DFT results

With r2SCAN+rVV10, we obtain for CaPb2P2 (P63/mmc) an E$_{form}$ of -0.58 eV atom⁻¹.
Calculations on KNa2Nb2O2(PO4)3 (C2/c) with r²SCAN yield an E$_{form}$ of -2.60 eV atom⁻¹.